GW (G0W0@r2SCAN) gives LiBC₂O₄F₂ (space group Cmcm) a computed E_g^dir of 8.57 eV, a QP weight at the VBM of 0.82 and a QP renormalization factor Z_CBM of 0.84.
DFT-HSE06 predicts that C₁₁H₁₆N₂O₃ (space group P1̄) has a computed E_g^dir of 4.87 eV and a computed energy gap including spin-orbit interaction of 4.84 eV.
DFT-HSE06 predicts that Ag5VO4F2 (space group Amm2) has a computed E_g^dir of 2.33 eV and a computed energy gap including spin-orbit interaction of 1.97 eV.
DFT-HSE06 gives Ca₄Fe₃CrO₁₀ (space group P2₁/c) a computed E_g^dir of 3.04 eV.
DFT-HSE06 gives CsNbOBr4 (space group C2) a computed E_g^dir of 2.88 eV, a computed energy gap including spin-orbit interaction of 2.73 eV and a computed lowest direct bandgap including spin-orbit interaction of 2.75 eV.
DFT-HSE06 gives BaYNiTe₃ (space group C2/m) a computed E_g^dir of 1.00 eV.
DFT-HSE06 gives MnTiTaO₆ (space group P4₂nm) a computed E_g^dir of 2.65 eV and a computed energy gap including spin-orbit interaction of 2.64 eV.
DFT-HSE06 gives Tl2In3Br5 (space group C2/m) a computed E_g^dir of 1.93 eV, a computed energy gap including spin-orbit interaction of 1.83 eV and a computed lowest direct bandgap including spin-orbit interaction of 1.83 eV.